r²SCAN+D3(BJ) run on triclinic CuC2NH2Br (P-1), -1.2% biaxial strain parallel to (010) (remark: without LO-TO splitting) finished: ω_max(Γ) = 3193 1/cm